DFT results

ωB97M-V/SMD//B3LYP-D4 gives the aqueous cleavage of the B-N bond of B(OH)2-NHB(NH2)2 (a cluster model of boron nitride) by acid hydrolysis with H3O⁺ (3 further explicit waters, etchant at 1 mol/L, associative path) (remark: this method missed its lab check; the change with temperature is unreliable) a Gibbs energy barrier at 80 °C (largest rise from the reactants or any minimum reached first) of 44.7 kJ/mol, a log10 of the Eyring rate per bond in s⁻¹ (80 °C, 1 mol/L of etchant) of 6.3, a Gibbs energy barrier at 160 °C (largest rise from the reactants or any minimum reached first) of 59.8 kJ/mol and a log10 of the Eyring rate per bond in s⁻¹ (160 °C, 1 mol/L of etchant) of 5.7.
ωB97M-V/SMD//B3LYP-D4 predicts that the aqueous cleavage of the Si-O bond of Si(OH)3-OSiH3 (a cluster model of SiO2) by OH⁻ (4 further explicit waters, etchant at 1 mol/L, associative path) (remark: this method missed its lab check; the change with temperature is unreliable) has a Gibbs energy barrier at 80 °C (largest rise from the reactants or any minimum reached first) of 62.8 kJ/mol and a log10 of the Eyring rate per bond in s⁻¹ (80 °C, 1 mol/L of etchant) of 3.6.
ωB97M-V/SMD//B3LYP-D4 predicts that Ge–O scission by HF(aq) + H3O⁺(aq) in the Ge(OH)3-OSi(OH)3 cluster representing the oxide of SiGe (associative mechanism, 3 additional explicit waters, preformed etchant complex at 1 mol/L) (remark: this method missed its lab check; the change with temperature is unreliable) has a Gibbs energy barrier at 80 °C (largest rise from the reactants or any minimum reached first) of 42.9 kJ/mol and a log10 of the Eyring rate per bond in s⁻¹ (80 °C, 1 mol/L of preassociated etchant) of 6.5.
ωB97M-V/SMD//B3LYP-D4 predicts that the aqueous cleavage of the Ti-N bond of Ti(NH2)3-NHTi(NH2)3 (a cluster model of a nitrogen-rich nitride of Ti) by HCl (3 further explicit waters, etchant at 1 mol/L, its parts already together, direct path with no adduct) (remark: this method missed its lab check; the change with temperature is unreliable; the metal has fewer neighbors than in many solids, so may react far more easily than its film; the metal may hold too few waters; ωB97M-V's barriers on metals are below measured ones; forms with a further bridge, which can be much lower, were left out) has a Gibbs energy barrier at 80 °C (largest rise from the reactants or any minimum reached first) of 58.5 kJ/mol and a log10 of the Eyring rate per bond in s⁻¹ (80 °C, 1 mol/L of preassociated etchant) of 4.2.
ωB97M-V/SMD//B3LYP-D4 gives the B(OH)2-OSi(OH)3 + F⁻ reaction in water (B-O cleavage, borosilicate glass cluster model) (microsolvated by 3 extra waters, 1 mol/L etchant, associative route) (remark: this method missed its lab check; the change with temperature is unreliable) a Gibbs energy barrier at 80 °C (largest rise from the reactants or any minimum reached first) of 75.1 kJ/mol and a log10 of the Eyring rate per bond in s⁻¹ (80 °C, 1 mol/L of etchant) of 1.8.
ωB97M-V/SMD//B3LYP-D4 gives aqueous Nb-O scission with F⁻ as the etching species (NbO(OH)2-ONbO(OH)2 cluster for Nb2O5) (3 additional explicit H₂O, etchant at 1 mol L⁻¹, path starting with binding of the new group at the metal center) (remark: this method missed its lab check; the change with temperature is unreliable; the metal has fewer neighbors than in many solids, so may react far more easily than its film; the metal may hold too few waters; ωB97M-V's barriers on metals are below measured ones; forms with a further bridge, which can be much lower, were left out) a Gibbs energy barrier at 80 °C (largest rise from the reactants or any minimum reached first) of 53.7 kJ/mol and a log10 of the Eyring rate per bond in s⁻¹ (80 °C, 1 mol/L of etchant) of 4.9.
ωB97M-V/SMD//B3LYP-D4 gives the aqueous Si(OH)3-NHCH3 + HF + H3O⁺ reaction (Si–N cleavage, SiCN cluster model) (associative mechanism, 3 additional explicit waters, preformed etchant complex at 1 mol/L) (remark: this method missed its lab check; the change with temperature is unreliable; ωB97M-V's Si-N barriers are far below those from measured etch rates) a Gibbs energy barrier at 80 °C (largest rise from the reactants or any minimum reached first) of 35.8 kJ/mol and a log10 of the Eyring rate per bond in s⁻¹ (80 °C, 1 mol/L of preassociated etchant) of 7.6.
ωB97M-V/SMD//B3LYP-D4 gives the oxidation of the Si-Si bond in the silicon cluster model Si(SiH3)2(OH)-SiH3 by Cl2 in aqueous solution (+3 explicit H2O, 1 M etchant, 1-step oxidation) (remark: this method missed its lab check; the change with temperature is unreliable) a Gibbs energy barrier at 80 °C (largest rise from the reactants or any minimum reached first) of 84.0 kJ/mol and a log10 of the Eyring rate per bond in s⁻¹ (80 °C, 1 mol/L of etchant) of 0.4.
ωB97M-V/SMD//B3LYP-D4 predicts that the aqueous cleavage of the Si-O bond of Si(OH)2-O in the ring Si(OH)2O(SiH2O) (a cluster model of strained SiO2) by F⁻ (3 further explicit waters, etchant at 1 mol/L, associative path) (remark: this method missed its lab check; the change with temperature is unreliable) has a Gibbs energy barrier at 80 °C (largest rise from the reactants or any minimum reached first) of 34.7 kJ/mol and a log10 of the Eyring rate per bond in s⁻¹ (80 °C, 1 mol/L of etchant) of 7.7.
ωB97M-V/SMD//B3LYP-D4 predicts that the aqueous cleavage of the In-N bond of In(OH)2(H2O)-NHIn(OH)2(H2O) (a cluster model of InN) by H2O2 (keeping its O-O bond) (3 additional explicit H₂O, etchant at 1 mol L⁻¹, path starting with binding of the new group at the metal center) (remark: this method missed its lab check; the change with temperature is unreliable; the metal has fewer neighbors than in many solids, so may react far more easily than its film; the metal may hold too few waters; ωB97M-V's barriers on metals are below measured ones; forms with a further bridge, which can be much lower, were left out) has a Gibbs energy barrier at 80 °C (largest rise from the reactants or any minimum reached first) of 67.8 kJ/mol and a log10 of the Eyring rate per bond in s⁻¹ (80 °C, 1 mol/L of etchant) of 2.8.
ωB97M-V/SMD//B3LYP-D4 predicts that the aqueous cleavage of the Si-N bond of Si(NHSiH3)3-NH2 (a cluster model of silicon nitride) by water (helped by NH4⁺) (microsolvated by 3 extra waters, 1 mol/L etchant, associative route) (remark: this method missed its lab check; the change with temperature is unreliable; the vibrations don't confirm a saddle; ωB97M-V's Si-N barriers are far below those from measured etch rates) has a Gibbs energy barrier at 80 °C (largest rise from the reactants or any minimum reached first) of 68.2 kJ/mol and a log10 of the Eyring rate per bond in s⁻¹ (80 °C, 1 mol/L of etchant) of 2.8.
ωB97M-V/SMD//B3LYP-D4 gives the aqueous cleavage of the Si-N bond of Si(NH2)2F-NHSiH3 (a cluster model of silicon nitride) by H3PO4 (4 further explicit waters, etchant at 1 mol/L, associative path) (remark: this method missed its lab check; the change with temperature is unreliable; probably overstates the barrier, as another protonated group would leave first; ωB97M-V's Si-N barriers are far below those from measured etch rates) a Gibbs energy barrier at 80 °C (largest rise from the reactants or any minimum reached first) of 34.2 kJ/mol, a log10 of the Eyring rate per bond in s⁻¹ (80 °C, 1 mol/L of etchant) of 7.8, a Gibbs energy barrier at 160 °C (largest rise from the reactants or any minimum reached first) of 33.8 kJ/mol and a log10 of the Eyring rate per bond in s⁻¹ (160 °C, 1 mol/L of etchant) of 8.9.
ωB97M-V/SMD//B3LYP-D4 gives the aqueous cleavage of the Y-O bond of Y(OH)2(H2O)-OY(OH)2(H2O) (a cluster model of Y2O3) by HCl (3 further explicit waters, etchant at 1 mol/L, its parts already together, a path on which the metal first binds the new group) (remark: this method missed its lab check; the change with temperature is unreliable; the metal has fewer neighbors than in many solids, so may react far more easily than its film; the metal may hold too few waters; ωB97M-V's barriers on metals are below measured ones; forms with a further bridge, which can be much lower, were left out) a Gibbs energy barrier at 80 °C (largest rise from the reactants or any minimum reached first) of 57.1 kJ/mol and a log10 of the Eyring rate per bond in s⁻¹ (80 °C, 1 mol/L of preassociated etchant) of 4.4.
ωB97M-V/SMD//B3LYP-D4 predicts that Si-Cl bond scission by HF in the halogen-etched Si model cluster Si(SiH3)3-Cl in water (microsolvated by 3 extra waters, 1 mol/L etchant, associative route) (remark: this method missed its lab check; the change with temperature is unreliable; rough, as its top isn't a saddle; a lower path may exist) has a Gibbs energy barrier at 80 °C (largest rise from the reactants or any minimum reached first) of 70.2 kJ/mol and a log10 of the Eyring rate per bond in s⁻¹ (80 °C, 1 mol/L of etchant) of 2.5.
ωB97M-V/SMD//B3LYP-D4 gives Si-Si dimer bond cleavage by aqueous HF2⁻ at SiF-Si in the H-terminated nine-atom Si(100) cage cluster model of silicon (microsolvated by 3 extra waters, 1 mol/L etchant, associative route) (remark: this method missed its lab check; the change with temperature is unreliable) a Gibbs energy barrier at 80 °C (largest rise from the reactants or any minimum reached first) of 68.7 kJ/mol and a log10 of the Eyring rate per bond in s⁻¹ (80 °C, 1 mol/L of etchant) of 2.7.
ωB97M-V/SMD//B3LYP-D4 predicts that aqueous Si–Cl bond cleavage in SiCl2(OH)-Cl by H2O with the assistance of HF (microsolvated by 3 extra waters, 1 mol/L etchant, associative route) (remark: this method missed its lab check; the change with temperature is unreliable) has a Gibbs energy barrier at 80 °C (largest rise from the reactants or any minimum reached first, even off the path) of 58.9 kJ/mol and a log10 of the Eyring rate per bond in s⁻¹ (80 °C, 1 mol/L of etchant) of 4.2.